Simulation summary

Within DD-PBE0 on HSE06 geometries, sulfur incorporated on the nitrogen sublattice neighboring zirconium incorporated on the aluminum sublattice in AlN (aluminium nitride) (charge -1, spin 1/2, about C1 symmetry, nucleus: Al with 4 N at 1.86 to 1.96 Å, 2.68 Å from the atom with the most spin) (remark: the ground state is unsure) is found to have a ²⁷Al quadrupolar coupling constant of -2.59 MHz and an atomic spin population (Voronoi partitioning) of 0.041 electrons. Within hybrid DFT (HSE06), gallium incorporated on the aluminum sublattice neighboring hafnium incorporated on the aluminum sublattice in alpha-aluminium oxide in #167 (charge 0, spin 1/2, about C3 symmetry, nucleus: Al with 6 O at 1.80 to 2.00 Å, 2.91 Å from the atom with the most spin, mean of 3 alike) (remark: this charge is never the stable one) is found to have a ²⁷Al quadrupolar coupling constant of -4.25 MHz, an EFG asymmetry parameter η of 0.54, an atomic spin population (Voronoi partitioning) of -0.001 electrons and an atomic p spin population ρp (PAW sphere) of -0.001 electrons.